Simulation summary

compound & case & method & remark & result \\
\hline
a-In–Ga–Zn–O with cation ratio In:Ga:Zn = 1:1:2 & In atom (neighbours O at 2.05, 2.09, 2.11, 2.14 and 2.18 Å; nearest metal Zn at 3.03 Å; 4.65 Å from the defect) at an O vacancy (charge +1; the missing O was bonded to 1 In and 2 Ga; nearest metals Ga at 1.8 Å, Ga at 1.8 Å, In at 2.3 Å, Zn at 3.1 Å and Ga at 3.4 Å) & LAK on r²SCAN geometries & not checked against measurements; a learned potential made the glass; the isotropic part lacks core polarization; this form is never the stable one in HSE06 & isotropic ¹¹⁵In hyperfine coupling 64.6 MHz; principal ¹¹⁵In hyperfine value (smallest in size) 60.2 MHz; principal ¹¹⁵In hyperfine value (middle in size) 61.3 MHz; principal ¹¹⁵In hyperfine value (largest in size) 72.3 MHz \\
freestanding (211)-oriented antipolar Pbca ZrO₂ thin film with a thickness of 5 cation layers & indexed using lattice constants 10.1 × 5.3 × 5.1 Å, uncoated, variable-cell relaxation in plane, as-cut area basis & one-shot HSE06 on r²SCAN+rVV10 orbitals and geometries & not checked against measurements; the k-mesh can miss a band edge & electron affinity (from the bulk band edge, mean of both faces) 2.63 eV \\